Calculated properties

formula; system; theory; remark; migration energy of the P interstitial or interstitialcy along [-101] [eV]; migration energy of the P interstitial or interstitialcy along [1-21] [eV]
P interface diffusion at the Rh(111) ∥ α-quartz SiO2(0001) CSL interface (O-terminated); matched at 13:4 surface cells, rotated by 13.9°, SiO2 strained by -1.5% and -1.5%; r²SCAN; "this method missed its lab check; an idealized interface; metastable, as the host can rebuild around the defect"; 1.81; 1.81